{"compound": "MgS2", "space_group": "R-3m", "method": "GW (G0W0@PBE)", "calculated VBM–CBM gap [eV]": 2.3}